Calculated properties

Formula	Symmetry	System	experiment	Theory	Remark	Result
Ta4SnC2As	P-6m2, #187	Hf_{Ta} defect (site 1 of 2), 1 out of 16	-	r2SCAN+SOC	-	electronic density of states near the Fermi level (within about 0.4 eV) 0.372 states/eV per atom
rhombohedral perovskite LaCuO3	-	-	-	HSE06	-	calculated E_gap 0.00 eV
Hf2ZrN2O3	Amm2	-	-	r2SCAN	-	crystal density 7.787 g cm⁻³; mean nearest-neighbour distance 2.088 Å; a 10.53 Å; unit-cell parameter b 4.026 Å; cell length c 10.54 Å; average distance from Zr to its 6 nearest neighbors 2.162 Å
YGe2	Fddd, #70	-	YGe2 (phase not stated): band gap = 0 eV (a metal, no gap)	HSE06	-	calculated E_gap 0.00 eV
Fr2AsOF5	I4mm, #107	(100)-oriented surface, thickness t = 6.4 Å	-	HSE06	-	surface energy σ 0.11 J m-2
Cu3V2O8	P21/c	Ag substituting for Cu (site 2 of 2), 1 in 6	undoped Cu3V2O8 (phase not stated): band gap = 2.28 eV (hydrothermal sample, PVP-assisted)	PBEsol0	not the ground state; doubtful	calculated maximum bandgap in the neighbourhood of the Fermi energy 2.691 eV
CsCuF3	P4/mbm, #127	(101)-oriented surface, thickness t = 11.7 Å	-	vdW-DF-cx	-	net magnetization 0.00 Bohr magnetons per atom
MgScIr2Ga2	-	(11-20)-oriented slab, t ≈ 9 Å, outermost Ga atoms replaced with Al	-	PBEsol	-	workfunction 4.47 eV
Ga4SiGeTe2	I-4, #82	-	-	PET-OMat-S+D3(BJ) (machine-learned potential)	-	bulk modulus B_0 51 GPa
LaPdGa	P-6m2	In substituting for Ga, 1 in 12	-	SevenNet-0 (machine-learned potential)	doubtful: it relaxed to a cell whose proportions differ from the given one's by over 8%	ΔE_sub 0.28 eV
MoRh2Zn	P4/mmm, #123	(110)-oriented surface, thickness t = 3.9 Å	-	PBEsol	-	surface energy σ 2.58 J m-2
Ca4Mg	P-421c, #114	(001)-oriented surface, thickness t = 15.4 Å	-	r2SCAN	-	workfunction 2.79 eV
Ca5Al4	C2/m, #12	Cd_{Al} defect (next to 1 Al), 1 out of 16	-	PBEsol	-	electronic density of states near the Fermi level (within about 0.4 eV) 0.769 states/eV per atom
Zr4MoIr3	I4/mmm	Ru substituting for Ir (site 2 of 2), 1 in 12	-	PET-OMat-S (machine-learned potential)	-	ΔE_sub 0.43 eV
Ti3B3N	Cmcm	(001) surface, 6.0 Å film	-	r2SCAN	-	surface energy σ 3.38 J m-2
TiS2	I4/m	neutral S vacancy (site 2 of 2), 36-atom cell	undoped TiS2 (CdI2 type, P-3m1): band gap = 0.3 eV (single crystal)	HSE06	doubtful: the moment doesn't fit the electron count, so bands are partly filled on this k-mesh	calculated maximum bandgap in the neighbourhood of the Fermi energy 0.497 eV; calculated HOMO-LUMO energy gap ΔE_HL 0.000 eV; net μ_spin per cell 1 Bohr magnetons; maximum spin magnetic moment on a single atom 0.515 Bohr magnetons